formula, space group, theory, energy liberated on incorporation of N2 [eV per molecule], N2 uptake by weight in the first reaction step [%]
GdRhSb, #62, r²SCAN, 2.78, 3.7